Computed values

DFT (r2SCAN) gives the (1 1 0) facet of AgSn (space group No. 87) (15.0 Å slab) an electronic density of states near the Fermi level (within about 0.2 eV) of 0.373 states/eV per atom.

r²SCAN+D3(BJ)-ATM gives the (1 0 0) facet of BaRu₂O₆ (space group No. 55) (6.0 Å slab) an electronic density of states near the Fermi level (within about 0.2 eV) of 0.502 states/eV per atom.

hybrid DFT (HSE06) gives a (11-20) film of Co3Cu (about 7 Å thick ({110} on the underlying cubic axes), with Pt for the outermost Cu) an electronic density of states near the Fermi level (within about 0.2 eV) of 0.244 states/eV per atom, a spin polarization near E_F of 5.36 % and a largest on-site spin moment of 2.206 Bohr magnetons.

MS1 gives MgRuIrGe (space group No. 216) an electronic density of states near the Fermi level (within about 0.2 eV) of 0.342 states/eV per atom and a mean carrier speed at the Fermi energy of 7.284 10⁵ m/s.